Simulation summary

At the r2SCAN+U+rVV10 level, Cs3MnBr5 (I4/mcm) shows a mass-specific isochoric heat capacity at 298 K of 0.258 kJ/(kg K).
At the r2SCAN+U+rVV10 level, Ta2VF12 (P-1) shows a mass-specific isochoric heat capacity at 298 K of 0.473 kJ/(kg K).
At the r2SCAN level, Cu3NbTeSe3 (R3m) shows a mass-specific isochoric heat capacity at 298 K of 0.292 kJ/(kg K).
According to r2SCAN, BaSbO2Cl (Cmcm) has a mass-specific isochoric heat capacity at 298 K of 0.332 kJ/(kg K).
At the r2SCAN+U level, CoAl4B2O10 (P2_1/c) shows a mass-specific isochoric heat capacity at 298 K of 0.726 kJ/(kg K).
According to r2SCAN, Ge3(PO4)F3 (P1) has a mass-specific isochoric heat capacity at 298 K of 0.570 kJ/(kg K).
At the r2SCAN level, NaBa2AgO4 (P4/mmm) shows a mass-specific isochoric heat capacity at 298 K of 0.369 kJ/(kg K).
At the r2SCAN level, Tb3NS3 (Pnma) shows a mass-specific isochoric heat capacity at 298 K of 0.265 kJ/(kg K).